Calculated properties

CrRu<sub>4</sub>Ga<sub>2</sub>Al in I4/mmm, No. 139, (001) slab / r2SCAN / surface energy 2.40 J/m2
PoTeSe in Pmn21, (110) surface / r²SCAN+rVV10 / surface energy 0.55 J/m2